Calculated properties

Sc4PtAu3 (Pmmm), neutral Pt vacancy, 32-atom cell, from the pure elements by GGA-PBEsol → energy of formation 2.6 eV
GeBi4STe6 (P-3m1, No. 164), Sb at the Bi position (SbBi) (next to 6 Te), 1 of 12 replaced by r2SCAN+rVV10 → unit-cell parameter a 4.296 Å, c 24.08 Å, average bond length at the dopant site (6 nearest neighbors) 3.100 Å, relative change in mean atomic volume -0.341 %
ordered MgSiP1.5As0.5 (C2, No. 5), Bi at the As position (BiAs), 1 of 8 replaced by r²SCAN → ΔE_sub 1.5 eV
Hf4ZnInC2 (P-6m2, No. 187), neutral Hf on the Zn site (HfZn), 32-atom cell, μ_i = μ_i(pure element) by GGA-PBEsol → energy of formation 0.2 eV
Pd4Te (Fdd2, No. 43), (010) face, 6.6 Å slab by PET-OMat-S (machine-learned potential) → specific surface energy 1.0 J/m^2
BaH5O3Br (P4/nmm, No. 129), S at the Br position (SBr), 1 of 4 replaced by PET-OMat-S+D3(BJ) (machine-learned potential) → ΔE_sub 2.7 eV
BaSr2Mn2Si4O14 (C2, No. 5) by mBEEF → largest atomic spin magnetic moment 3.743 μB
MgY2Rh4P3 (C222), Lu substituting for Y, 1 in 6 by r²SCAN → unit-cell parameter a 5.528 Å, b 5.530 Å, c 10.67 Å, average bond length at the dopant site (16 nearest neighbors) 3.140 Å, relative change in mean atomic volume -0.359 %
VHf3NbC5 (Imm2, No. 44), (010) face, 9.0 Å slab by r²SCAN → mean density of states in a window of roughly ±0.2 eV centred on E_F 0.204 states/eV per atom
cubic Ti2C, La at the Ti position (LaTi), 1 of 32 replaced by r2SCAN+SOC → ΔE_sub 2.9 eV
FeCo7Pt8 (C2/m), Ni substituting for Pt (site 4 of 4), 1 in 24 by GGA-PBEsol → unit-cell parameter a 8.247 Å, b 3.756 Å, c 13.42 Å, average bond length at the dopant site (12 nearest neighbors) 2.581 Å, relative change in mean atomic volume -0.772 %
Sc3Ir2Zn (P4/mmm, No. 123) by PET-OMAD-S (machine-learned potential) → formation energy per atom -0.8 eV per atom
ordered In0.5Al0.5As0.5Sb0.5 (P3m1, No. 156), (11-20) face, 10.8 Å slab by HSE → ⟨d_NN⟩ 2.577 Å, slab thickness d between the centres of the outermost atoms 9.750 Å, minimum atomic pair distance r_min 2.402 Å
RuPtAl2 (P4/mmm, No. 123) by GGA-PBEsol → mean density of states in a window of roughly ±0.4 eV centred on E_F 0.197 states/eV per atom
PdNiTe (Pnma, No. 62), (010) face, 7.5 Å slab by r2SCAN+rVV10 → work function φ 4.8 eV
Pt3Ni5 (Cmmm, No. 65) by PBEsol+DMFT → largest screened d-shell local moment in the paramagnetic phase 0.348 μB, largest unscreened (instantaneous) d-shell local moment 1.067 μB
SrZrO3 (C2/c), (001) surface, 11.1 Å film by rigid-ion Morse (force field) → specific surface energy 1.4 J/m^2
La2GeMoO8 (I-4), neutral La vacancy (site 2 of 2), 24-atom cell, from the pure elements by r2SCAN+rVV10 → energy of formation 14.7 eV
rhombohedral BaTiO3 by GGA-PBEsol → calculated widest band gap in the vicinity of the Fermi level 2.321 eV, calculated energy separation between the highest filled and lowest empty states 2.321 eV; vs measured: BaTiO3 (perovskite, P4mm): band gap 3.3 eV (approximate)
Cu2InAlSSe3 (P1), neutral S vacancy, 40-atom cell, from the pure elements by WC (remark: doubtful: it includes the strain energy of another functional's geometry) → energy of formation 2.9 eV
Sc4Rh2CoPd (R-3m, No. 166), (10-10) face, 5.2 Å slab by GGA-PBEsol → specific surface energy 1.8 J/m^2
Hf10VSnSb4 (C2, No. 5), Ta at the Hf position (Ta_{Hf}) (6-fold site), 1 of 20 replaced by r²SCAN → ΔE_sub 0.5 eV
Sc4Sb3Se (Cmmm) by MS0 → mean density of states in a window of roughly ±0.4 eV centred on E_F 0.308 states/eV per atom
NaSbS2, (001)-oriented film, thickness ≈ 11 Å, Li substituted for the outermost Na by optB86b-vdW → E_vac − E_VBM 5.1 eV
Ba5V5O14 (P-3m1, No. 164), As at the O position (As_{O}) (2-fold site), 1 of 14 replaced by r²SCAN (remark: doubtful: the run may have ended in a false, metastable or unconverged electronic or spin state) → mean density of states in a window of roughly ±0.4 eV centred on E_F 0.228 states/eV per atom, spin polarisation near the Fermi level 97.58 %
Nb2WSi2 (P4/mbm, No. 127) by revTPSS (remark: doubtful: it includes the strain energy of another functional's geometry) → formation energy per atom -0.6 eV per atom
Zr2Nb2C3 (C2/m, No. 12) by SCAN (remark: doubtful: it includes the strain energy of another functional's geometry) → formation energy per atom -0.9 eV per atom
SrCo2Sb2 (I4/mmm, No. 139), (100) face, 8.6 Å slab by r²SCAN → mean density of states in a window of roughly ±0.2 eV centred on E_F 0.315 states/eV per atom, spin polarisation near the Fermi level 17.21 %, largest atomic spin magnetic moment 1.690 μB
Cr2GaC MAX phase, Hg at the Ga position (HgGa), 1 of 8 replaced by r²SCAN (remark: doubtful: the cells may be in different spin or electronic states, so their differences needn't come from the stated change) → ΔE_sub -0.2 eV
Pt3AgGa2 (P4/mmm, No. 123), (110) face, 4.0 Å slab by GGA-PBEsol → mean density of states in a window of roughly ±0.2 eV centred on E_F 0.362 states/eV per atom
Ta7NbC4 (P3m1), neutral Nb interstitial, 48-atom cell by r²SCAN → calculated energy separation between the highest filled and lowest empty states 0.000 eV
InGa3TeSe2S (Pm) by SG4 (remark: doubtful: it includes the strain energy of another functional's geometry) → enthalpy of mixing ΔH_mix from the P2/m end members Ga4TeSe2S and In4TeSe2S 16.79 meV atom⁻¹